Computed values

reaction MoO(Cp)* → Mo(Cp)* + O* on Mo(321) | harmonic transition-state theory on r2SCAN+rVV10//rev-vdW-DF2 (remark: the same calculation in rev-vdW-DF2 missed its lab check on barriers) | log10 of the forward rate constant in s⁻¹ (200 °C): 8.4 | log10 of the forward rate constant in s⁻¹ (300 °C): 9.2 | log10 of the forward rate constant in s⁻¹ (400 °C): 9.7 | log10 of the backward rate constant in s⁻¹ (300 °C, per site at unit coverages): 8.7